A full inhibitor layer of tris(dimethylamino)(methyl)silane (bound by SiMe(NMe2)3 → SiC7H20N3* + ½ H2) on clean TiN (100) facet (surface cell area 1.78 nm², 1.1 molecules nm⁻²) was studied in r2SCAN+rVV10 (remark: its electronic state is in doubt; this layer may not form), where its work function equals 2.19 eV.

Within r2SCAN+rVV10, a full inhibitor layer of aniline (bound by aniline → C6H6N* + ½ H2) on distorted cubic TaN(100), bare (surface cell area 1.54 nm², 3.9 molecules nm⁻²) (remark: its electronic state is in doubt) is found to have a work function of 2.52 eV.